DFT results

Calculations on CmSb12As11Te36 (Cm) with r2SCAN+rVV10 yield a heat of formation of -0.11 eV atom⁻¹.

With r2SCAN meta-GGA, we obtain for monoclinic Ta3RuY12O28 (P2) a largest atom-resolved magnetic moment of 1.57 Bohr magnetons, a saturation magnetization of 0.00 T and a ferromagnetic stabilization energy relative to the lowest competing magnetic order of -2 meV per magnetic atom.

With r2SCAN meta-GGA, we obtain for the (11-21) surface of Ra3SnO (P63/mmc) a surface energy γ of 0.48 J/m^2.

Calculations on triclinic Bi15SbO8F32 (P1) with r2SCAN+rVV10 yield a heat of formation of -2.39 eV atom⁻¹.

Calculations on AlSeBr7 (Pc) with r2SCAN+rVV10 yield a calculated energy band gap of 2.41 eV.

With r2SCAN meta-GGA, we obtain for Mn3Ge2 (R-3m) a heat of formation of -0.12 eV atom⁻¹.

Calculations on cubic Sc3YC3 (P213) with r2SCAN+rVV10 yield a cell volume per atom of 14.3 Å3/atom.

Calculations on the (11-20) surface plane of δ-molybdenum mononitride (P63mc) with learned potential, on a structure that it relaxed and DFT didn't yield an E_ads of CO (MLIP energy and geometry, no DFT relaxation) of -1.34 eV.

With r2SCAN meta-GGA, we obtain for orthorhombic ZnTi2O (Cmcm) a cell volume per atom of 12.5 Å3/atom.

With r2SCAN+U, we obtain for rhombohedral CoHf4As6O24 (R-3) a shear modulus of 38 GPa and a Young modulus of 101 GPa.

With PBEsol, with faces that a learned potential relaxed and DFT didn't, we obtain for trigonal LiSr2S2O9H (P31) a formation energy of a 5 nm nanoparticle from MLIP-relaxed slabs (no DFT relaxation) of -2.083 eV atom⁻¹.

With r2SCAN meta-GGA, we obtain for LaAl3C3 (R3m) a magnetic moment per atom of 0.00 μB per atom.

With r2SCAN meta-GGA, we obtain for the (111) surface plane of Sc2CdS4 thiospinel a surface energy γ of 0.84 J/m^2.

Calculations on hexagonal PtHfGe (P63mc) (elements: metals) with r2SCAN meta-GGA yield a lowest E_f (antisite pair) of 2.85 eV.

Calculations on rhombohedral samarium cobalt oxide (R-3c) (spin polarization neglected) with r2SCAN+U yield a ρ of 8.16 g/cm3. Experiment gives SmCoO3 (perovskite, Pnma) a density of 8.04 g/cm³ (from unit-cell volume).

Calculations on triclinic Bi32ZnCu23EuLa23 (P1) with r2SCAN+rVV10 (remark: the magnetic order is undecided) yield a largest atom-resolved magnetic moment of 6.82 Bohr magnetons, a saturation magnetization of 0.04 T and a ferromagnetic stabilization energy relative to the lowest competing magnetic order of 0.0 meV per magnetic atom.

Calculations on orthorhombic GaAuPtSi (Pmn21) with r2SCAN meta-GGA yield a ρ of 12.38 g/cm3, an energy relative to the most stable decomposition products of 57 meV atom⁻¹, a cohesive energy per atom of 4.55 eV atom⁻¹ and a DOS(E_F) of 0.25 per eV per atom.

Calculations on Mg5O4Te (Cmcm) with r2SCAN meta-GGA yield a ρ of 3.51 g/cm3, an energy relative to the most stable decomposition products of 166 meV atom⁻¹ and a cohesive energy per atom of 4.64 eV atom⁻¹.

With r2SCAN meta-GGA, we obtain for orthorhombic ReAuO4 (Cmcm) a calculated energy band gap of 2.30 eV.

Calculations on tetragonal Be2CdCaF8 (I-4) (ion: Mn2+, site: Ca) with r2SCAN+U, scaled to measurement yield a Mn²⁺ emission energy (r2SCAN+U) of 2.57 eV.

Calculations on tetragonal SnAgCs (P4/nmm) with r2SCAN+rVV10 yield a heat of formation of -0.09 eV atom⁻¹.

With PBEsol, with faces that a learned potential relaxed and DFT didn't, we obtain for orthorhombic SnAl2Se4 (Cccm) a formation energy of a 5 nm nanoparticle from MLIP-relaxed slabs (no DFT relaxation) of -0.637 eV atom⁻¹.

Calculations on orthorhombic Ca8Ga12O27 (Cmm2) with HSE06 hybrid DFT yield a magnetic moment per atom of 0.00 μB per atom.

Calculations on tetragonal Au6HfY (P4mm) with r2SCAN meta-GGA yield a magnetic moment per atom of 0.00 μB per atom.

Calculations on the (310) surface of BaAuSb (F-43m) with r2SCAN meta-GGA (remark: perhaps lowered by a distortion) yield a surface energy γ of 0.25 J/m^2.

With r2SCAN meta-GGA, we obtain for SmRu2Si2 (I4/mmm) a heat of formation of -0.97 eV atom⁻¹.

With r2SCAN meta-GGA, we obtain for orthorhombic Co4Hf3Si4 (Immm) a bulk modulus B of 188 GPa.

Calculations on ZrSi2O6 (P-31m) with HSE06 hybrid DFT yield a calculated energy band gap of 5.52 eV.

With anisotropic Eliashberg theory in PBEsol, we obtain for TaSeBr (C2/m) an anisotropic Eliashberg T_c of 5.2 K.

With r2SCAN meta-GGA, we obtain for the (116) surface plane of tetragonal CdAgBa3S3F3 (P-4m2) a surface energy γ of 0.57 J/m^2.

Calculations on CsC4 (R-3m) with r2SCAN+rVV10 yield a heat of formation of -0.06 eV atom⁻¹.

With r2SCAN+rVV10, we obtain for monoclinic plutonyl sulfate (P21/c) a ρ of 5.18 g/cm3, an energy relative to the most stable decomposition products of -51 meV atom⁻¹ and a cohesive energy per atom of 5.11 eV atom⁻¹.